Calculated properties

LiAuI4 (P21/c) by r2SCAN+D4 -> formation energy -0.5 eV per atom
eulytite (Bi4Si3O12), (110) face by band alignment in G0W0 (on r2SCAN's bands) -> ionisation energy by G0W0 7.90 eV, electron affinity by G0W0 at the most stable face 1.74 eV